Calculated properties

Task: estimate the RPBE//rev-vdW-DF2 result for Pt(CH3)3Cp adsorbed on Si-terminated PtSi(011) (axes b < a < c) precovered with 5.7 I per nm² (slab cell with a surface area of 1.58 nm²) (remark: the same calculation in rev-vdW-DF2 missed its lab check on clean surfaces; it binds differently on the clean surface).
Answer: weakening of adsorption relative to the clean surface (positive if weaker) 0.14 eV